Relaxed structures from a DFT study of N on O's site near the interface of amorphous Al2O3 on amorphous InGaZn4O7

They can include metastable forms and reference structures, such as a clean host or a free molecule. Learned potentials proposed many of the starting structures, and made any amorphous part.

A periodic cell (Al52Ga11In11NO154Zn44, charge +5), relaxed in r2SCAN:
273
Lattice="11 0 0 0 11 0 0 0 25.5228" pbc="T T T"
Al 3.611 1.357 0.032
Zn 3.525 4.393 0.062
Zn 0.543 1.349 0.198
O 5.497 3.952 0.194
O 8.53 7.756 0.178
Al 10.654 4.591 0.363
Zn 2.24 6.967 0.368
Zn 10.492 7.915 0.425
Zn 5.076 8.657 0.364
Ga 6.635 0.502 0.492
O 6.965 9.723 0.58
In 7.515 5.83 0.657
O 3.192 8.837 0.782
Zn 8.602 2.328 1.4
O 2.97 5.606 1.459
O 6 7.217 1.464
O 3.939 1.886 1.7
O 10.411 1.574 1.841
O 6.868 1.363 2.106
O 7.745 4.013 2.068
O 0.859 7.617 2.116
In 7.737 8.48 2.12
O 10.821 4.487 2.172
In 5.704 3.197 2.253
Zn 4.454 6.5 2.384
Zn 1.331 5.717 2.59
O 8.708 6.663 2.647
Zn 2.367 8.881 2.604
Zn 10.684 10.903 2.75
Ga 3.039 0.969 3.03
O 9.528 9.379 3.004
O 1.664 10.678 3.042
Zn 0.312 2.783 3.176
O 4.846 4.851 3.357
Zn 10.453 7.653 3.509
In 8.939 4.823 3.63
O 3.796 7.899 3.643
O 6.956 9.637 3.703
O 4.392 -0.001 3.84
Zn 6.33 0.613 3.827
O 2.143 2.411 3.853
O 5.589 2.455 4.355
Zn 5.277 8.917 4.418
O 1.925 5.486 4.481
Ga 8.69 9.998 4.649
O 10.178 3.351 4.748
In 3.373 3.879 4.663
O 10.304 0.171 4.815
Zn 5.737 5.74 4.84
O 0.94 8.388 4.874
Zn 1.102 10.342 5.039
O 9.944 6.325 5.102
Zn 2.618 7.315 5.104
O 7.555 5.007 5.28
O 7.718 0.463 5.39
O 6.34 7.371 5.612
Zn 4.275 0.52 5.693
In 0.355 4.822 5.772
Zn 9.442 1.571 5.914
Ga 8.134 6.836 5.934
O 8.895 8.661 5.912
In 6.471 3.219 6.139
O 4.672 4.58 6.101
O 2.424 0.182 6.207
O 5.062 9.741 6.182
In 10.772 7.945 6.593
O 1.83 3.57 6.671
Zn 1.52 1.658 6.931
O 3.333 7.707 6.89
Zn 6.64 10.775 6.88
O 5.404 1.427 7.019
O 8.215 2.452 7.168
Zn 5.351 8.154 7.27
Zn 2.796 9.578 7.43
O 0.601 6.148 7.466
O 10.712 1.477 7.56
O 0.846 9.304 7.677
O 8.704 6.795 7.77
Zn 4.712 5.095 7.955
O 6.31 4.027 8.207
Zn 2.335 6.803 8.272
O 6.639 9.5 8.365
Zn 4.243 1.168 8.549
Ga 1.998 3.81 8.523
O 5.629 6.719 8.548
Zn 0.07 10.816 8.538
Zn 9.778 2.85 8.597
Zn 7.042 2.33 8.781
O 2.596 2.1 8.913
Zn 7.346 5.565 8.884
O 3.865 10.273 8.945
Zn 10.292 5.703 8.957
O 3.166 5.077 9.12
In 8.269 8.429 9.097
O 8.851 4.434 9.416
O 0.442 3.953 9.471
O 9.47 10.072 9.527
O 5.712 1.394 9.891
O 2.514 7.559 9.993
Zn 5.632 10.18 10.037
O 8.597 1.991 10.09
O 1.135 10.922 10.193
O 10.505 7.055 10.327
O 7.538 6.996 10.436
Zn 5.53 7.236 10.431
Ga 8.541 0.269 10.693
In 2.816 9.566 10.689
In 2.115 1.648 10.936
Zn 3.496 5.17 11.135
Ga 1.145 7.162 11.131
Zn 10.728 9.759 11.134
Ga 8.481 3.623 11.163
O 7.165 10.239 11.206
O 4.756 8.808 11.261
Ga 5.455 2.451 11.352
O 6.666 3.862 11.379
Zn 0.426 4.336 11.431
O 3.775 3.241 11.628
Zn 9.011 6.86 11.74
O 3.416 0.298 11.832
O 9.636 4.869 11.966
O 4.973 6.102 12.008
O 1.181 8.794 11.981
O 9.75 0.179 12.08
O 0.692 2.546 12.169
O 1.725 5.671 12.158
O 9.326 8.6 12.566
Zn 6.556 5.27 12.794
Ga 10.187 1.682 12.945
Zn 7.671 9.524 12.941
O 5.657 1.524 13.04
O 8.565 2.579 12.955
Zn 4.633 7.816 12.986
Al 4.09 0.581 13.412
Zn 10.951 8.798 13.573
Zn 4.24 3.429 13.67
O 8.04 6.144 13.742
Zn 9.793 5.276 13.892
O 2.888 7.513 13.894
O 6.315 8.324 14.036
Ga 7.119 2.231 14.064
Al 1.725 6.062 14.092
O 3.236 1.882 14.197
Zn 1.482 2.635 14.22
O 0.126 6.964 14.23
O 6.183 3.897 14.287
O 4.166 10.029 14.348
O 0.548 4.449 14.4
O 10.977 1.431 14.539
N 3.44 5.074 14.543
O 7.168 10.693 14.516
O 1.21 9.797 14.709
Al 2.765 8.957 14.908
Al 7.47 7.29 15.006
Al 5.77 9.747 15.183
Al 0.273 0.042 15.538
O 4.04 5.397 15.581
O 7.827 1.883 15.811
O 8.964 7.833 15.923
O 9.631 10.432 15.882
Al 8.044 0.161 15.962
Al 6.134 4.519 15.983
O 6.423 6.284 16.048
Al 10.874 7.047 15.993
O 1.854 3.161 16.233
Al 0.507 4.466 16.244
O 1.533 6.042 16.18
O 5.423 0.079 16.528
O 4.994 3.174 16.512
O 10.045 5.586 16.491
O 3.034 8.341 16.534
O 6.394 8.797 16.596
O 7.646 4.166 16.873
O 0.244 8.42 17.04
Al 9.593 9.083 17.023
O 0.847 0.515 17.055
Al 3.352 3.293 17.094
O 10.632 3.292 17.29
Al 5.178 1.547 17.445
Al 3.082 6.37 17.363
Al 1 2.128 17.495
Al 7.988 2.549 17.51
Al 8.674 5.395 17.587
Al 6.215 7.333 17.666
O 7.721 10.931 17.716
Al 1.853 8.726 17.837
O 3.428 1.683 17.871
Al 6.109 10.094 17.933
O 3.006 4.659 18.07
O 4.804 6.409 18.219
O 6.45 2.354 18.424
O 7.654 6.573 18.421
O 2.245 7.219 18.63
O 9.152 1.908 18.702
O 9.464 9.502 18.712
O 2.228 10.109 18.817
O 5.737 8.726 18.972
O 1.266 2.808 19.113
O 9.138 4.608 19.126
Al 9.035 0.203 19.236
O 5.115 0.265 19.154
Al 3.264 0.481 19.215
Al 10.354 3.263 19.157
Al 2.494 4.144 19.765
Al 5.829 3.164 19.852
O 6.41 4.795 20.039
Al 5.072 5.974 19.967
O 1.008 5.289 20.052
Al 9.96 8.567 20.09
O 4.022 3.089 20.153
Al 8.088 5.686 20.151
O 0.681 8.464 20.152
O 10.684 0.305 20.281
Al 1.9 6.994 20.348
O 9.186 7.087 20.404
Al 1.188 10.182 20.446
O 7.795 10.94 20.511
O 3.493 5.578 20.618
Al 4.924 8.659 20.557
O 2.472 0.448 20.799
Al 6.122 0.383 20.794
O 10.471 3.09 20.967
O 3.213 8.354 20.973
O 5.764 7.175 21.111
O 5.974 2.086 21.221
Al 0.474 4.447 21.486
O 5.263 10.048 21.558
Al 10.736 1.478 21.691
O 9.49 9.234 21.657
Al 4.327 2.609 21.908
O 2.129 3.824 21.964
O 8.369 5.57 22.002
O 1.761 6.635 22.139
Al 8.987 7.328 22.178
Al 8.393 10.534 22.235
O 0.935 10.103 22.37
O 9.221 1.171 22.535
Al 3.249 5.357 22.517
Al 2.344 0.338 22.596
O 3.97 1.143 22.794
O 4.683 4.103 22.821
Al 2.919 8.089 22.754
O 1.074 1.661 22.929
O 6.828 0.314 22.988
O 10.729 4.844 23.028
O 7.583 7.96 22.971
O 4.168 6.847 23.129
Al 5.93 7.235 23.051
O 10.397 7.518 23.267
O 7.504 3.409 23.405
Al 8.892 4.62 23.368
Al 10.59 9.339 23.388
Al 5.061 10.577 23.362
Al 7.866 1.688 23.549
O 3.24 9.851 23.48
Al 0.771 6.378 23.684
Al 1.628 3.282 23.777
O 8.938 9.963 23.906
Al 6.002 4.25 24.017
O 2.246 5.088 24.079
O 5.719 8.885 24.064
O 6.511 5.911 24.188
O 1.904 7.87 24.234
Al 7.671 8.894 24.538
O 3.026 2.749 24.736
Al 2.103 9.581 25.018
O 5.038 0.418 25.08
O 0.393 3.18 25.129
O 0.277 9.552 25.103
O 9.036 4.747 25.155
O 7.998 1.494 25.272
O 2.162 0.332 25.513
O 0.323 6.162 25.457

A periodic cell (Al104Ga22In22NO309Zn88, charge +3), relaxed in HSE06:
546
Lattice="11 11 0 -11 11 0 0 0 25.5228" pbc="T T T"
Al -7.366 12.342 0.022
Zn 3.551 4.356 0.054
Zn 3.596 15.413 0.078
Zn 0.561 1.332 0.219
O -2.446 7.739 0.177
Zn 0.593 12.373 0.165
O -5.482 14.907 0.18
O 5.548 14.924 0.177
O -2.42 18.778 0.155
Al -0.31 4.555 0.334
Zn -5.911 8.663 0.336
Al -0.31 15.627 0.331
Zn 2.252 17.973 0.326
Zn 2.219 6.985 0.405
Zn 5.106 8.64 0.362
Zn -0.494 7.852 0.463
Ga -4.348 11.5 0.483
Ga 6.671 11.497 0.507
Zn -0.472 18.943 0.454
O -4.013 9.72 0.564
O 7.026 9.73 0.558
In -3.44 5.811 0.666
O -7.802 8.848 0.745
In -3.411 16.848 0.678
O 3.212 8.835 0.773
O 2.999 5.595 1.418
O -4.99 7.209 1.393
O 6.022 7.21 1.415
Zn -2.362 13.307 1.43
Zn 8.635 13.292 1.426
O 3.003 16.64 1.431
O 3.976 12.845 1.657
O -7.054 12.879 1.678
O -0.558 1.549 1.847
O -0.533 12.563 1.808
O -3.216 3.974 2.066
O -0.129 4.458 2.119
O 0.886 7.568 2.108
In -3.262 8.438 2.113
In 7.756 8.47 2.106
O -4.127 12.357 2.1
O 6.889 12.359 2.111
O -3.217 14.982 2.07
O -0.122 15.504 2.114
O 0.868 18.62 2.086
In -5.263 14.193 2.262
In 5.74 14.195 2.269
Zn -6.52 6.535 2.377
Zn 4.472 6.516 2.361
O -2.333 17.602 2.548
Zn 1.374 5.664 2.582
O -2.336 6.579 2.557
Zn -8.628 8.907 2.596
Zn 2.38 8.887 2.612
Zn 1.375 16.724 2.571
Zn -0.31 10.891 2.75
Zn 10.726 10.898 2.834
O -1.458 9.338 2.952
O -9.31 10.692 3.031
O 1.685 10.688 3.004
Ga -7.937 11.965 3.037
Ga 3.075 11.969 3.016
O -1.465 20.364 2.973
Zn 0.359 13.81 3.141
Zn 0.344 2.789 3.177
O -6.104 15.879 3.3
O 4.899 15.884 3.308
Zn -0.496 7.682 3.545
Zn -0.502 18.697 3.53
In -2.054 4.82 3.645
O -7.2 7.922 3.609
O 3.802 7.897 3.622
In -2.042 15.831 3.63
O -4.032 9.56 3.653
O 6.958 9.571 3.653
O 2.192 2.446 3.809
O -6.579 11.013 3.812
O 4.403 11.012 3.83
Zn -4.665 11.624 3.835
O 2.205 13.448 3.783
Zn 6.318 11.631 3.852
Zn 5.281 8.937 4.445
Zn -5.733 8.964 4.435
O -5.469 13.532 4.366
O 5.546 13.535 4.364
O 1.977 16.459 4.441
O 1.968 5.447 4.457
In 3.472 3.858 4.612
Ga -2.342 9.98 4.608
Ga 8.644 9.99 4.622
In 3.468 14.864 4.624
O -0.78 3.4 4.705
O -0.767 14.404 4.676
Zn -5.22 5.724 4.845
O -0.717 11.148 4.764
O 10.281 11.147 4.821
Zn -5.233 16.733 4.829
O 0.946 19.377 4.842
O 0.957 8.396 4.867
O -1.023 6.316 5.038
Zn 1.077 10.357 5.044
O -1.03 17.314 5.024
Zn 2.633 7.288 5.092
Zn 2.631 18.308 5.071
Zn -9.964 10.316 5.227
O -3.404 5.003 5.296
O -3.412 16.015 5.267
O -3.321 11.403 5.356
O 7.664 11.408 5.373
O -4.622 7.372 5.576
O 6.361 7.372 5.582
Zn -6.719 11.534 5.679
Zn 4.239 11.496 5.701
In 0.405 15.832 5.729
In 0.394 4.833 5.753
O -2.049 8.627 5.836
O -2.069 19.624 5.834
Ga -2.85 6.845 5.933
Zn -1.576 12.527 5.923
Ga -2.861 17.843 5.909
Zn 9.41 12.53 5.955
O -6.348 15.644 6.077
O 4.663 15.632 6.092
O -5.997 9.747 6.2
O 5 9.726 6.206
O 2.383 11.204 6.194
O -8.561 11.266 6.198
In -4.54 14.234 6.171
In 6.45 14.216 6.196
In -0.208 7.954 6.595
In -0.219 18.939 6.572
O 1.79 3.587 6.721
O 1.81 14.584 6.688
O 3.278 18.697 6.844
O 3.264 7.653 6.877
Zn -4.399 10.784 6.873
Zn 6.58 10.789 6.891
Zn 1.497 1.678 6.985
O -5.608 12.462 7.018
O 5.352 12.451 7.013
Zn 1.519 12.667 7.009
O -2.791 13.471 7.131
Zn -5.633 8.114 7.224
Zn 5.33 8.105 7.239
O 8.19 13.446 7.178
Zn -8.118 9.595 7.388
Zn 2.844 9.567 7.386
O 0.577 17.166 7.413
O 0.811 20.472 7.436
O 0.551 6.145 7.454
O -0.293 1.471 7.618
O -0.292 12.442 7.588
O 0.857 9.299 7.67
O -2.285 17.842 7.736
O -2.289 6.845 7.766
Zn 4.683 5.139 7.955
Zn 4.7 16.12 7.977
O -4.749 15.039 8.188
O 6.265 15.029 8.222
Zn 2.348 17.79 8.238
Zn 2.286 6.827 8.298
O -4.293 9.578 8.375
O 6.708 9.621 8.419
Zn -6.771 12.208 8.549
Zn -1.277 13.846 8.542
Ga 1.983 14.829 8.541
Zn -1.293 2.836 8.59
Ga 1.958 3.832 8.56
O -5.383 6.746 8.563
O 5.612 6.75 8.579
Zn 0.089 10.793 8.583
Zn 4.238 12.166 8.579
Zn 0.064 21.799 8.593
Zn -3.992 13.363 8.773
Zn 7.012 13.356 8.823
Zn -3.687 16.59 8.844
Zn -3.673 5.594 8.864
O 3.84 10.276 8.936
O 2.569 13.112 8.906
Zn -0.731 16.711 8.932
Zn -0.738 5.705 8.983
O -7.162 10.33 8.95
O -8.419 13.14 8.973
O 3.13 5.096 9.133
In -2.742 8.474 9.116
In 8.251 8.461 9.059
O 3.134 16.109 9.137
O -2.185 4.433 9.434
O 0.412 15.012 9.44
O -2.183 15.453 9.37
O 0.417 3.974 9.516
O 9.488 10.045 9.606
O -1.499 10.07 9.581
O -5.327 12.429 9.909
O 5.701 12.386 9.932
O 2.425 18.723 9.87
O 2.466 7.558 10.029
Zn -5.343 10.219 10.013
Zn 5.645 10.204 10.08
O -2.428 13.024 10.07
O 8.587 12.986 10.137
O -9.867 10.929 10.242
O 1.162 10.932 10.233
O -0.471 18.091 10.27
O -0.485 7.014 10.374
Zn -5.467 7.269 10.416
Zn 5.542 7.271 10.443
O -3.449 18.068 10.429
O -3.445 7.055 10.45
In -8.155 9.62 10.703
In 2.815 9.569 10.668
Ga -2.426 11.315 10.705
Ga 8.531 11.258 10.735
In -8.917 12.664 10.967
In 2.138 12.657 10.961
Zn 3.452 5.199 11.145
Ga -2.536 14.664 11.112
Ga 1.167 18.216 11.066
Ga -2.546 3.637 11.169
Ga 1.125 7.187 11.201
Zn -0.258 9.82 11.231
O -3.815 10.312 11.207
Zn 3.512 16.082 11.227
Zn -0.258 20.775 11.239
O -6.245 8.847 11.254
O 4.726 8.815 11.275
O 7.158 10.283 11.318
Ga 5.41 13.432 11.397
Ga -5.568 13.484 11.357
O -4.349 14.882 11.368
Zn 0.398 15.416 11.411
Zn 0.387 4.355 11.463
O 3.723 14.163 11.549
O 6.646 14.825 11.451
O -7.238 14.278 11.665
Zn -1.95 17.917 11.667
Zn -1.991 6.897 11.766
O 3.474 11.289 11.791
O -7.623 11.348 11.888
O -1.412 15.947 11.9
O -1.398 4.863 12.006
O -6.019 6.12 11.973
O 4.928 6.118 12.005
O 1.199 8.813 12.036
O 1.206 19.786 12.022
O 9.741 11.188 12.125
O -1.215 11.299 12.079
O 0.697 13.633 12.101
O 1.748 16.753 12.092
O 0.679 2.557 12.22
O 1.664 5.683 12.233
O -1.608 8.648 12.566
O -1.613 19.545 12.681
Zn -4.481 5.3 12.817
Zn -4.495 16.287 12.76
Zn -3.28 9.541 12.888
O -2.452 13.618 12.923
Ga -0.83 1.692 12.973
O -2.433 2.602 12.99
Zn -6.272 7.84 12.968
Zn 4.572 7.823 12.986
Zn 7.692 9.459 12.983
Ga -0.781 12.803 12.977
O -5.363 12.588 13.062
O 5.616 12.58 13.137
Al 4.047 11.51 13.41
Al -6.916 11.658 13.446
O -2.956 6.219 13.72
Zn -0.032 8.827 13.662
Zn -6.763 14.474 13.692
Zn 0.054 19.619 13.659
O -3.072 17.154 13.759
Zn -1.253 5.273 13.937
Zn -1.386 16.292 13.866
O 3.036 18.612 13.912
O 2.845 7.466 13.963
Zn 4.29 14.236 13.975
Al 2.066 17.111 14.036
O -4.631 8.335 14.053
O 6.252 8.29 14.068
Ga -3.872 13.283 14.056
Ga 7.108 13.359 14.083
Zn 1.537 13.819 14.119
Al 1.63 6.075 14.185
O 3.127 12.678 14.238
O -7.791 12.939 14.24
Zn 1.431 2.644 14.301
O 0.052 6.979 14.332
O 4.149 9.95 14.329
O -4.833 14.933 14.285
O 6.202 15.007 14.335
O 2.812 15.486 14.26
O 0.348 17.814 14.347
O -6.788 10.121 14.367
O -3.776 10.699 14.408
O 0.148 12.422 14.445
O 0.478 4.447 14.516
O -0.142 15.085 14.475
O -0.073 1.41 14.581
N 3.332 5.08 14.625
O 7.143 10.601 14.558
O -9.765 9.813 14.758
O 1.27 9.788 14.769
Al -8.162 9.042 14.932
Al -3.455 7.346 15.029
Al 2.764 8.91 14.958
Al -3.655 18.235 15.04
Al 5.721 9.728 15.196
Al -5.177 9.795 15.151
Al 0.385 11.113 15.522
O 3.915 5.4 15.645
Al -10.77 11.013 15.566
O -1.242 10.475 15.702
Al -2.846 11.173 15.796
O 7.803 12.832 15.759
O -3.12 12.894 15.786
O 9.612 10.29 15.886
Al 8.053 11.103 15.934
O -2.035 7.976 15.972
Al -4.799 15.526 15.997
Al 5.905 15.686 16.033
O 6.264 6.301 16.097
Al -0.339 7.104 16.083
O 4.58 14.189 16.137
O 4.438 16.675 16.077
O 2 17.041 16.062
Al 0.425 17.785 16.13
O -2.266 18.642 16.088
Al -0.006 14.979 16.176
Al 3.082 15.396 16.172
O 1.822 3.175 16.304
O 1.433 6.061 16.296
O -4.063 6.25 16.275
O 1.63 14.261 16.309
Al 0.445 4.545 16.365
O -5.309 11.172 16.432
O -1.141 5.556 16.502
O 5.247 11.127 16.532
O -5.937 14.216 16.509
O 3.008 8.309 16.591
O -7.916 8.553 16.581
O -4.841 8.734 16.568
O 6.266 8.855 16.645
O -3.184 15.308 16.695
O -0.619 16.572 16.81
O -3.677 4.016 17.018
O 0.302 19.307 17.025
Al -1.385 19.865 16.953
O 0.154 8.453 17.114
Al -1.494 9.332 17.087
O -10.325 11.613 17.09
O 0.829 11.564 17.087
Al 4.684 12.714 17.083
Al -7.589 14.212 17.073
O -0.923 14.027 17.253
Al 3.072 6.344 17.405
O -3.024 10.438 17.399
Al -2.702 13.693 17.428
Al 3.419 17.488 17.395
Al -2.698 5.435 17.468
Al -5.591 12.556 17.475
Al 7.563 13.326 17.492
Al 0.97 2.193 17.551
O -0.236 3.436 17.63
Al 1.57 13.003 17.57
Al -2.23 16.501 17.58
Al 6.209 7.366 17.706
O 7.617 11.053 17.689
O -7.351 12.579 17.747
Al -4.72 7.438 17.787
Al 1.777 8.68 17.847
Al -4.753 10.102 17.832
Al 5.984 10.18 17.946
Al 1.893 19.789 17.861
O 3.212 12.472 17.989
O 3.099 15.722 17.979
O 3.088 4.601 18.071
O 4.791 6.462 18.304
O 5.956 13.277 18.255
O -4.329 13.558 18.304
O -6.111 6.628 18.468
O -3.362 17.54 18.462
O -3.378 6.657 18.602
O 9.413 9.46 18.616
O 2.332 18.265 18.594
O 2.208 7.185 18.656
O 8.862 12.935 18.687
O -8.907 10.252 18.796
O -1.317 9.582 18.86
O 2.157 10.007 18.911
O -1.933 12.783 18.921
O 5.85 8.729 19.005
O -5.056 8.847 19.034
O -5.395 11.38 18.969
O 1.136 13.948 18.992
O 1.78 2.431 19.107
O -2.087 4.677 19.095
Al -8.238 11.895 19.143
Al -0.694 14.125 19.147
O -1.865 15.558 19.116
Al -1.103 3.296 19.16
Al 8.95 11.166 19.156
O 5.051 11.055 19.327
Al 3.292 11.294 19.305
Al -1.702 11.187 19.521
Al 2.481 15.202 19.523
Al 5.585 14.137 19.741
Al 2.665 4.08 19.771
Al -4.985 14.134 19.81
O 1.136 5.17 20.002
Al 5.143 5.966 19.994
Al -1.027 19.566 20.019
O -4.681 4.716 20.055
Al -5.9 5.983 20.084
O -6.805 14.042 20.141
O -4.535 15.787 20.1
O 1.081 16.317 20.065
Al -2.875 16.665 20.133
O 0.703 19.462 20.115
Al -2.99 5.75 20.174
Al -0.964 8.51 20.162
O 10.636 11.285 20.198
O 3.843 14.095 20.174
O 0.737 8.365 20.327
Al 1.993 17.978 20.316
Al 1.964 6.926 20.364
Al -9.824 10.168 20.44
O -1.748 18.062 20.364
O -1.763 7.055 20.474
Al -5.978 8.69 20.534
O 7.769 10.951 20.488
O -0.155 11.311 20.471
O 3.58 5.523 20.638
Al 5.006 8.657 20.561
Al 1.262 10.078 20.584
O -3.058 10.862 20.625
Al -4.734 11.346 20.617
O 3.501 16.597 20.639
O -0.445 3.013 20.786
O -8.557 11.432 20.82
Al 6.087 11.361 20.842
O -7.699 8.363 20.95
O 2.54 11.338 20.899
O 3.294 8.305 20.984
O -0.47 14.07 20.993
O 5.821 7.165 21.138
O 5.848 13.077 21.125
O -5.154 7.198 21.163
O -4.856 13.029 21.184
Al 0.554 4.351 21.407
O -5.65 10.115 21.499
Al 0.546 15.432 21.467
Al -0.232 1.419 21.627
O -1.532 20.229 21.58
O -1.419 9.205 21.738
O 5.337 9.978 21.652
Al -0.196 12.514 21.805
O 2.197 3.766 21.923
Al -6.487 13.556 21.874
Al 4.236 13.618 21.901
O -2.665 5.568 22.027
O -2.599 16.587 21.984
O 1.834 6.561 22.131
O 2.142 14.814 22.079
O 1.809 17.669 22.123
Al -1.977 18.343 22.127
Al -1.979 7.299 22.225
Al 8.408 10.545 22.18
O -10.111 10.155 22.343
Al -2.539 10.502 22.336
Al 3.307 5.291 22.509
O 1.022 10.03 22.5
O 9.248 12.186 22.486
Al 3.259 16.354 22.522
Al -8.626 11.352 22.586
O -1.712 12.16 22.619
Al -8.023 8.085 22.724
Al 2.388 11.305 22.695
Al 3.002 8.033 22.756
O -6.971 12.136 22.757
O -6.24 15.048 22.821
O 4.691 15.09 22.825
O 1.08 1.669 22.878
O -0.25 4.751 22.927
O 6.855 11.35 22.95
O 3.986 12.152 22.861
O 7.635 7.942 22.971
O -3.369 7.971 23.01
O 1.13 12.642 23.002
O -0.242 15.886 22.987
O -6.794 6.84 23.125
O 4.233 6.781 23.141
Al -5.03 7.242 23.074
Al 5.992 7.206 23.053
O -4.087 11.274 23.108
O -0.569 18.549 23.209
Al -2.079 4.599 23.346
O -0.555 7.438 23.288
Al -5.875 10.601 23.313
Al -0.351 9.259 23.439
O -7.747 9.863 23.423
Al 5.108 10.54 23.391
O -3.437 14.407 23.407
O 7.538 14.387 23.392
Al -2.073 15.653 23.352
Al -0.394 20.349 23.377
O 3.331 9.792 23.499
Al 7.913 12.674 23.55
Al -3.088 12.688 23.582
Al 0.795 17.41 23.645
Al 1.658 3.246 23.742
Al 0.839 6.317 23.661
O 8.953 9.979 23.848
Al 1.672 14.323 23.811
O 2.271 5.027 24.041
O -5.274 8.889 24.031
O -1.974 9.926 23.977
Al -4.942 15.234 24.035
Al 6.031 15.237 23.997
O 5.783 8.852 24.081
O 2.285 16.141 24.11
O -4.464 5.896 24.189
O 1.966 7.816 24.209
O -4.422 16.887 24.195
O 1.931 18.9 24.189
Al 7.714 8.889 24.525
Al -3.29 8.897 24.57
O -7.956 13.719 24.713
O 3.038 13.778 24.788
Al 2.142 9.538 24.988
Al -8.876 9.583 24.976
O 0.414 3.146 25.09
O -1.924 4.739 25.121
O 0.336 9.455 25.148
O -5.945 11.409 25.067
O 5.086 11.394 25.081
O 0.405 14.208 25.102
O -1.928 15.771 25.133
O 0.296 20.563 25.07
O -2.977 12.506 25.299
O 8.035 12.478 25.268
O 0.365 6.114 25.42
O -8.821 11.332 25.446
O 2.194 11.324 25.376
O 0.334 17.2 25.407
Al 3.651 12.346 25.508
